Computed values

According to rVV10, InSiTe3 [C2/m] (remark: without LO-TO splitting) has a highest phonon wavenumber at q = 0 (without LO–TO splitting) of 448 1/cm.
According to PET-MAD-S 1.6 (machine-learned potential), monoclinic Sc3AsSe2 [C2/m] (remark: without LO-TO splitting) has a highest phonon wavenumber at q = 0 (without LO–TO splitting) of 262 1/cm.
According to SevenNet-0 (machine-learned potential), monoclinic Mg2HfZr3N6 [C2/m] (remark: without LO-TO splitting) has a highest phonon wavenumber at q = 0 (without LO–TO splitting) of 507 1/cm.
According to DFT-PBEsol, monoclinic BaCaNi [P2_1/m] (remark: without LO-TO splitting) has a highest phonon wavenumber at q = 0 (without LO–TO splitting) of 182 1/cm.